PdSn4 on ZnTe(001) was studied in r²SCAN with HSE06 band edges (remark: this method failed its lab check), where its electron injection barrier equals 1.21 eV and its hole injection barrier equals 0.75 eV.
Within r²SCAN with HSE06 band edges, a Pd2As/InAs(001) Schottky contact (remark: this method failed its lab check) is found to have an electron injection barrier of -0.37 eV and a hole injection barrier of 0.62 eV.
the 1L InSe/Y(10-10) interface was studied in r²SCAN+rVV10 with HSE06 band edges (remark: the sheet didn't stay whole; this method failed a lab check: a barrier's change between two contacts, against spectra), where its electron injection barrier equals 1.19 eV and its hole injection barrier equals 1.222 eV.
Within r²SCAN with HSE06 band edges, a Zr2Si/ZnS(110) Schottky contact (remark: this method failed its lab check) is found to have an electron injection barrier of 0.98 eV and a hole injection barrier of 2.38 eV.
Y on CdTe(110) was studied in r²SCAN with HSE06 band edges (remark: this method failed a lab check: a barrier's change between two contacts on one III–V crystal; this method failed a lab check: a barrier's change between two nitrides or other such compounds on Si or Ge), where its electron injection barrier equals -0.10 eV and its hole injection barrier equals 1.34 eV.
Within r²SCAN+rVV10 with HSE06 band edges, the Ca-terminated orthorhombic perovskite-type CaZrO3(010)–Pd(001) interface is found to have an electron injection barrier of 2.70 eV.
Ti(0001) on AlF3(01-12) was studied in r²SCAN+rVV10 with HSE06 band edges (remark: this method failed a lab check: a barrier's change between two metals on one substrate), where its electron injection barrier equals 3.16 eV and its hole injection barrier equals 7.59 eV.
the TiO2-terminated cubic perovskite-type SrTiO3(001)–Cu3Au(111) interface was studied in r²SCAN+rVV10 with HSE06 band edges, where its electron injection barrier equals 0.25 eV.
Pd substituting for Ti at the TiSi(010)/Si(110) interface (1.59×10¹⁴ atoms/cm²) was studied in HSE06 (remark: another sort of site lies lower; a nearly equal site gives another shift; an idealized interface; the same calculation in r2SCAN failed its lab check), where its electron Schottky barrier height equals 0.43 eV and its hole Schottky barrier height equals 0.72 eV.
Within r²SCAN+rVV10 with HSE06 band edges, TiSi2(001) (Cmcm) on CaMg2As2(10-11) (remark: this method failed a lab check: a barrier's change between two metals on one substrate) is found to have an electron injection barrier of 1.24 eV and a hole injection barrier of 0.60 eV.
Within r²SCAN with HSE06 band edges, a Ti3Sb/α-Ga2O3(11-20) Schottky contact (remark: this method failed its lab check) is found to have an electron injection barrier of 0.08 eV and a hole injection barrier of 4.54 eV.
a Gd/GaAs(110) Schottky contact was studied in r²SCAN with HSE06 band edges (remark: this method failed a lab check: a barrier's change between two contacts on one III–V crystal; this method failed a lab check: a barrier's change between two nitrides or other such compounds on Si or Ge; 4f levels left out), where its electron injection barrier equals 0.48 eV and its hole injection barrier equals 0.74 eV. Experiment gives Gd on GaAs a Schottky barrier for electrons of 0.75 eV (film, 1e+16 carriers per cm³, MOCVD-grown GaAs, metal deposited in UHV, I-V).